First-principles data

B2GP-PLYP-D3(BJ)//ωB97X-D3(BJ) predicts that gaseous ZrF4(AsH3) (name: (arsine)tetrafluorozirconium) (remark: not checked against measurements) has a vertical ionization energy of 11.39 eV, an IE_ad (cation made up of loosely associated fragments) of 9.60 eV, an adiabatic electron affinity of 0.36 eV and a VDE of the anion of 1.29 eV. ωB97M-V//ωB97X-D3(BJ) gives gaseous Mo(CO)2(CNMe) (name: dicarbonyl(methyl isocyanide)molybdenum) a vertical ionization energy of 6.88 eV. CCSD(T)//ωB97X-D3(BJ) predicts that gaseous SiMe2(OMe)2 (name: dimethoxydimethylsilane) (remark: not checked against measurements) has a vertical ionization energy of 10.29 eV and an adiabatic ionization energy (AIE) of 9.35 eV. B2GP-PLYP-D3(BJ)//ωB97X-D3(BJ) gives gaseous TiCl4(PH3) (name: tetrachloro(phosphine)titanium) (remark: not checked against measurements) a vertical ionization energy of 10.02 eV, a vertical electron affinity of 2.05 eV, an adiabatic electron affinity of 2.55 eV and a VDE of the anion of 2.89 eV.